Compound  Space group  Case  Theory  Result  experiment
yttrium indium vanadium oxide YInV2O8  No. 82  -  HSE03  calculated maximum gap around the Fermi energy 3.228 eV; calculated gap between the highest occupied and lowest unoccupied levels 3.228 eV  -
AgReO4  I41/a  (001) surface, 8.5 Å film  HSE06@PBE  VBM depth below vacuum 8.47 eV  -
TaSiC2  No. 156  -  DFT (PBEsol)  lattice constant a 3.193 Å; c lattice constant 16.48 Å  -
2H-tungsten disulfide  -  sheet, thickness of 3 layers  HSE06@PBE  calculated smallest valence-to-conduction band gap at the same k-point 2.358 eV  bulk WS2 (P63/mmc): smallest direct gap = 1.98 eV (300 K, A exciton transition energy, exciton binding not added)